AlN(10-10), with one NH2 on each top Al and one H on each top N, reaction N-AlMeCl* + H → N-AlCl(CH2)* + H2 (hydrogen abstraction by a radical; following N-H* + AlMe2Cl → N-AlMeCl* + CH4; the grafted Al is bonded to one N and one NH2 of the surface), 0.93 nm² cell | r2SCAN+rVV10 | H-H distance at the transition state (a bond that the reaction forms): 0.95 Å | C-H distance at the transition state (a bond that the reaction breaks): 1.34 Å | lower bound on the transition state's imaginary frequency: 1054 cm-1
a-Al<sub>2</sub>O<sub>3</sub> slab with 7.2 surface OH per nm², reaction O-H* + AsH3 → O-AsH2* + H2, slab cell with a surface area of 1.11 nm² | r2SCAN+rVV10 (remark: one patch of a glass that a learned potential made; the slab has a lower form) | H-H distance at the transition state (a bond that the reaction forms): 1.12 Å | As-O distance at the transition state (a bond that the reaction forms): 1.96 Å | O-H distance at the transition state (a bond that the reaction breaks): 1.13 Å | As-H distance at the transition state (a bond that the reaction breaks): 1.96 Å | lower bound on the transition state's imaginary frequency: 610 cm-1
β-Si<sub>3</sub>N<sub>4</sub>(0001) slab with 6.0 NH<sub>2</sub> and 6.0 NH surface sites per nm², reaction N-H* + SiH3(NiPr2) → N-SiH2(NiPr2)* + H2 (first ligand exchange), lateral cell size 1.50 nm² | r2SCAN+rVV10 | H-H distance at the transition state (a bond that the reaction forms): 1.17 Å | Si-N distance at the transition state (a bond that the reaction forms): 1.82 Å | N-H distance at the transition state (a bond that the reaction breaks): 1.21 Å | Si-H distance at the transition state (a bond that the reaction breaks): 1.88 Å | lower bound on the transition state's imaginary frequency: 1190 cm-1
Si(110)-H surface, reaction H* + H* → H2(g) (recombinative desorption) at two bonded surface atoms (Ge-H and Ge-H), lateral cell area of 1.25 nm² | r2SCAN+rVV10 (remark: other bonds change too; the surface rearranged as it relaxed) | H-H distance at the transition state (a bond that the reaction forms): 1.14 Å | Ge-H distance at the transition state (a bond that the reaction breaks, shorter of two): 1.69 Å | Ge-H distance at the transition state (a bond that the reaction breaks, longer of two): 2.03 Å | lower bound on the transition state's imaginary frequency: 1225 cm-1